Crystal  Symmetry  Theory  Conduction-band effective mass [m_0]
BaTiSe2H2  No. 25  DFT (PBEsol)  0.62